Computed values

PdPt14As [Amm2] by r²SCAN -> average Bader charge of Pd 0.13 e, average Bader charge of Pt -0.04 e, average Bader charge of As 0.47 e
CsCrP₂TeS₆ [C2, No. 5] by r2SCAN+rVV10 shifted to the HSE06 gap -> zero-frequency electronic refractive index 2.31, ε_∞ 5.35, 589 nm refractive index 2.47, birefringence Δn at long wavelengths 0.297, Δn(589 nm) 0.411, direct absorption onset at α = 1 μm⁻¹ 2.94 eV
Zr₆MoZn₅ [Cmmm, No. 65] by r²SCAN -> real permittivity ε′ at 633 nm 8.8, imaginary part of the dielectric constant at a wavelength of 633 nm 26
Ba₂IrPd₃Sn₄ [P4̄m2, No. 115] by r²SCAN -> worst-axis ρ_0λ 50.5 ×10⁻¹⁶ Ω m²
Mg₃Ru₅P₄ [Pm, No. 6] by r²SCAN -> reflectivity at 450 nm 49 %, reflectivity at 550 nm 47 %, reflectivity at 633 nm 50 %, reflectivity at 650 nm 50 %
VSb2O5 [Pnma] by r2SCAN+U shifted to the HSE06 gap -> real part of the refractive index for E ∥ a at 589 nm 2.16, refractive index along the b axis at 589 nm 2.13, refractive index for 589 nm light polarised parallel to the c-axis 2.16
LaPaPt₂Ge₂ [P3̄m1, No. 164] by r²SCAN -> reflectivity at 450 nm 45 %, reflectivity at 550 nm 42 %, reflectivity at 633 nm 44 %, reflectivity at 650 nm 45 %
RbSr₂US₅ [Immm, No. 71] by r2SCAN+rVV10 -> electron effective mass 4.60 mₑ